Computed values

We ran DFT-r2SCAN on antimony-121 Mössbauer spectra of Pd₁₄MnSb (P4/mmm, tetragonal) and found that its Sb Mössbauer isomer shift with respect to InSb is 1.91 mm/s, its signed quadrupole coupling constant (QCC) of Sb is 1.42 mm/s, its Vzz(Sb) is -3.23 ×10²¹ V/m² and its (Vxx − Vyy)/Vzz at the Sb site is 0.00. When antimony-121 Mössbauer spectra of CrLi₄SbO₆ (C2, monoclinic) is calculated with DFT-r2SCAN, the Sb Mössbauer isomer shift with respect to InSb is 7.60 mm/s, the signed quadrupole coupling constant (QCC) of Sb is -1.07 mm/s, the Vzz(Sb) is 2.44 ×10²¹ V/m² and the (Vxx − Vyy)/Vzz at the Sb site is 0.90. We ran r2SCAN+rVV10 on antimony-121 Mössbauer spectra of TlSb₃F₁₈ (P-3, trigonal) and found that its Sb Mössbauer isomer shift with respect to InSb is 9.66 mm/s, its signed quadrupole coupling constant (QCC) of Sb is -2.25 mm/s, its Vzz(Sb) is 5.13 ×10²¹ V/m² and its (Vxx − Vyy)/Vzz at the Sb site is 0.94. We ran r2SCAN+rVV10 on antimony-121 Mössbauer spectra of ordered GaSb₀.₂₅As₀.₇₅ (P-43m, cubic) and found that its Sb Mössbauer isomer shift with respect to InSb is 1.13 mm/s and its signed quadrupole coupling constant (QCC) of Sb is 0.00 mm/s. We ran DFT-r2SCAN on antimony-121 Mössbauer spectra of ordered ZrSb₀.₂₅As₀.₂₅P₀.₅ (P-6m2, hexagonal) and found that its Sb Mössbauer isomer shift with respect to InSb is 1.26 mm/s, its signed quadrupole coupling constant (QCC) of Sb is 2.04 mm/s, its Vzz(Sb) is -4.65 ×10²¹ V/m² and its (Vxx − Vyy)/Vzz at the Sb site is 0.00. We ran r2SCAN+rVV10 on the 121Sb Mössbauer spectrum of SbSe (C2/m) and found that its Sb Mössbauer isomer shift with respect to InSb is -4.35 mm/s, its signed quadrupole coupling constant (QCC) of Sb is 11.57 mm/s, its Vzz(Sb) is -26.4 ×10²¹ V/m² and its (Vxx − Vyy)/Vzz at the Sb site is 0.46. When antimony-121 Mössbauer spectra of zinc tin antimonide (P-4m2, tetragonal) is calculated with r2SCAN+rVV10, the Sb Mössbauer isomer shift with respect to InSb is 0.06 mm/s, the signed quadrupole coupling constant (QCC) of Sb is 11.92 mm/s, the Vzz(Sb) is -27.2 ×10²¹ V/m² and the (Vxx − Vyy)/Vzz at the Sb site is 0.56. When antimony-121 Mössbauer spectra of SrSbS₂I (P2₁/m, monoclinic) is calculated with r2SCAN+rVV10, the Sb Mössbauer isomer shift with respect to InSb is -4.74 mm/s, the signed quadrupole coupling constant (QCC) of Sb is 12.22 mm/s, the Vzz(Sb) is -27.9 ×10²¹ V/m² and the (Vxx − Vyy)/Vzz at the Sb site is 0.84. When antimony-121 Mössbauer spectra of SnPd₂Sb (Pmma, orthorhombic) is calculated with DFT-r2SCAN, the Sb Mössbauer isomer shift with respect to InSb is -0.09 mm/s, the signed quadrupole coupling constant (QCC) of Sb is 1.09 mm/s, the Vzz(Sb) is -2.48 ×10²¹ V/m² and the (Vxx − Vyy)/Vzz at the Sb site is 0.86. When antimony-121 Mössbauer spectra of Sr₂Sb₂Te (I4/mmm, tetragonal) is calculated with r2SCAN+rVV10, the Sb Mössbauer isomer shift with respect to InSb is -1.05 mm/s, the signed quadrupole coupling constant (QCC) of Sb is 20.80 mm/s, the Vzz(Sb) is -47.4 ×10²¹ V/m² and the (Vxx − Vyy)/Vzz at the Sb site is 0.00. When antimony-121 Mössbauer spectra of Ba₃Sb₂P₄O₁₆ (C2/c, monoclinic) is calculated with DFT-r2SCAN, the Sb Mössbauer isomer shift with respect to InSb is -6.29 mm/s, the signed quadrupole coupling constant (QCC) of Sb is 15.04 mm/s, the Vzz(Sb) is -34.3 ×10²¹ V/m² and the (Vxx − Vyy)/Vzz at the Sb site is 0.20. We ran r2SCAN+rVV10 on antimony-121 Mössbauer spectra of La₇SbAs₅ (Cmcm, orthorhombic) and found that its Sb Mössbauer isomer shift with respect to InSb is 1.12 mm/s. We ran DFT-r2SCAN on antimony-121 Mössbauer spectra of MoSb₄O₁₂ (I4/mmm, tetragonal) and found that its Sb Mössbauer isomer shift with respect to InSb is 8.33 mm/s, its signed quadrupole coupling constant (QCC) of Sb is 6.07 mm/s, its Vzz(Sb) is -13.8 ×10²¹ V/m² and its (Vxx − Vyy)/Vzz at the Sb site is 0.70. We ran DFT-r2SCAN on antimony-121 Mössbauer spectra of Ga₂Sr₅Sb (I4/mcm, tetragonal) and found that its Sb Mössbauer isomer shift with respect to InSb is 1.22 mm/s, its signed quadrupole coupling constant (QCC) of Sb is -1.33 mm/s, its Vzz(Sb) is 3.03 ×10²¹ V/m² and its (Vxx − Vyy)/Vzz at the Sb site is 0.00. When the 121Sb Mössbauer spectrum of Ti6SnSb (Pm-3) is calculated with DFT-r2SCAN, the Sb Mössbauer isomer shift with respect to InSb is 2.85 mm/s and the signed quadrupole coupling constant (QCC) of Sb is 0.00 mm/s. We ran r2SCAN+rVV10 on the 121Sb Mössbauer spectrum of Rb2NaScSb2 (Ibam) and found that its Sb Mössbauer isomer shift with respect to InSb is 1.24 mm/s, its signed quadrupole coupling constant (QCC) of Sb is -3.63 mm/s, its Vzz(Sb) is 8.28 ×10²¹ V/m² and its (Vxx − Vyy)/Vzz at the Sb site is 0.04. We ran r2SCAN+rVV10 on the 121Sb Mössbauer spectrum of Rb4La3SbS8 (R-3m) and found that its Sb Mössbauer isomer shift with respect to InSb is -8.65 mm/s, its signed quadrupole coupling constant (QCC) of Sb is 1.15 mm/s, its Vzz(Sb) is -2.62 ×10²¹ V/m² and its (Vxx − Vyy)/Vzz at the Sb site is 0.00. We ran DFT-r2SCAN on antimony-121 Mössbauer spectra of perovskite CrMn₂SbO₆ and found that its Sb Mössbauer isomer shift with respect to InSb is 8.00 mm/s, its signed quadrupole coupling constant (QCC) of Sb is -1.31 mm/s, its Vzz(Sb) is 2.99 ×10²¹ V/m² and its (Vxx − Vyy)/Vzz at the Sb site is 0.25. When antimony-121 Mössbauer spectra of Zn₂Au₂Sb (I4/mmm, tetragonal) is calculated with DFT-r2SCAN, the Sb Mössbauer isomer shift with respect to InSb is -3.63 mm/s, the signed quadrupole coupling constant (QCC) of Sb is 2.18 mm/s, the Vzz(Sb) is -4.97 ×10²¹ V/m² and the (Vxx − Vyy)/Vzz at the Sb site is 0.00. When antimony-121 Mössbauer spectra of YbRa₂SbO₆ (Fm-3m, cubic) is calculated with DFT-r2SCAN, the Sb Mössbauer isomer shift with respect to InSb is 8.10 mm/s, the signed quadrupole coupling constant (QCC) of Sb is 0.04 mm/s, the Vzz(Sb) is -0.084 ×10²¹ V/m² and the (Vxx − Vyy)/Vzz at the Sb site is 0.10. We ran DFT-r2SCAN on the 121Sb Mössbauer spectrum of SbP4O12 (P21) and found that its Sb Mössbauer isomer shift with respect to InSb is -2.20 mm/s, its signed quadrupole coupling constant (QCC) of Sb is 5.41 mm/s, its Vzz(Sb) is -12.3 ×10²¹ V/m² and its (Vxx − Vyy)/Vzz at the Sb site is 0.15. We ran DFT-r2SCAN on the 121Sb Mössbauer spectrum of Ce2PuSb2N2 (C2/m) and found that its Sb Mössbauer isomer shift with respect to InSb is 0.28 mm/s, its signed quadrupole coupling constant (QCC) of Sb is -10.93 mm/s, its Vzz(Sb) is 24.9 ×10²¹ V/m² and its (Vxx − Vyy)/Vzz at the Sb site is 0.07. We ran DFT-r2SCAN on the 121Sb Mössbauer spectrum of Ag4SbSe5 (I4/m) and found that its Sb Mössbauer isomer shift with respect to InSb is -3.93 mm/s, its signed quadrupole coupling constant (QCC) of Sb is -2.16 mm/s, its Vzz(Sb) is 4.94 ×10²¹ V/m² and its (Vxx − Vyy)/Vzz at the Sb site is 0.00. We ran DFT-r2SCAN on the 121Sb Mössbauer spectrum of FrSb(PO4)2 (P-3) and found that its Sb Mössbauer isomer shift with respect to InSb is 9.45 mm/s, its signed quadrupole coupling constant (QCC) of Sb is 0.04 mm/s, its Vzz(Sb) is -0.099 ×10²¹ V/m² and its (Vxx − Vyy)/Vzz at the Sb site is 0.00. When the 121Sb Mössbauer spectrum of Pb4Pt2Sb2O13 (Imm2) is calculated with DFT-r2SCAN, the Sb Mössbauer isomer shift with respect to InSb is 7.55 mm/s, the signed quadrupole coupling constant (QCC) of Sb is -2.62 mm/s, the Vzz(Sb) is 5.98 ×10²¹ V/m² and the (Vxx − Vyy)/Vzz at the Sb site is 0.25. When antimony-121 Mössbauer spectra of ZnSr₂SbO₆ (P2₁/c, monoclinic) is calculated with DFT-r2SCAN, the Sb Mössbauer isomer shift with respect to InSb is 8.12 mm/s, the signed quadrupole coupling constant (QCC) of Sb is -0.50 mm/s, the Vzz(Sb) is 1.14 ×10²¹ V/m² and the (Vxx − Vyy)/Vzz at the Sb site is 0.44. We ran DFT-r2SCAN on the 121Sb Mössbauer spectrum of Zn3Sb4O6F6 (I-43m) and found that its Sb Mössbauer isomer shift with respect to InSb is -4.64 mm/s, its signed quadrupole coupling constant (QCC) of Sb is 16.93 mm/s, its Vzz(Sb) is -38.6 ×10²¹ V/m² and its (Vxx − Vyy)/Vzz at the Sb site is 0.00. We ran r2SCAN+rVV10 on antimony-121 Mössbauer spectra of Bi₂Y₄Sb (I-42d, tetragonal) and found that its Sb Mössbauer isomer shift with respect to InSb is 1.65 mm/s, its signed quadrupole coupling constant (QCC) of Sb is -3.28 mm/s, its Vzz(Sb) is 7.47 ×10²¹ V/m² and its (Vxx − Vyy)/Vzz at the Sb site is 0.00. When antimony-121 Mössbauer spectra of EuCaCs₂Sb₂ (P-4m2, tetragonal) is calculated with r2SCAN+rVV10, the Sb Mössbauer isomer shift with respect to InSb is 1.24 mm/s, the signed quadrupole coupling constant (QCC) of Sb is 2.82 mm/s, the Vzz(Sb) is -6.42 ×10²¹ V/m² and the (Vxx − Vyy)/Vzz at the Sb site is 0.23. When antimony-121 Mössbauer spectra of Y₆Sb₂As₃Te (C2/m, monoclinic) is calculated with r2SCAN+rVV10, the Sb Mössbauer isomer shift with respect to InSb is 1.55 mm/s, the signed quadrupole coupling constant (QCC) of Sb is 0.32 mm/s, the Vzz(Sb) is -0.74 ×10²¹ V/m² and the (Vxx − Vyy)/Vzz at the Sb site is 0.83. We ran r2SCAN+rVV10 on antimony-121 Mössbauer spectra of Y₃Sb₂As (P-3m1, trigonal) and found that its Sb Mössbauer isomer shift with respect to InSb is 1.45 mm/s, its signed quadrupole coupling constant (QCC) of Sb is -0.02 mm/s, its Vzz(Sb) is 0.042 ×10²¹ V/m² and its (Vxx − Vyy)/Vzz at the Sb site is 0.00. When antimony-121 Mössbauer spectra of ordered Pd₇Sb₀.₅As₀.₅ (Amm2, orthorhombic) is calculated with DFT-r2SCAN, the Sb Mössbauer isomer shift with respect to InSb is 1.83 mm/s, the signed quadrupole coupling constant (QCC) of Sb is 0.63 mm/s, the Vzz(Sb) is -1.44 ×10²¹ V/m² and the (Vxx − Vyy)/Vzz at the Sb site is 0.25.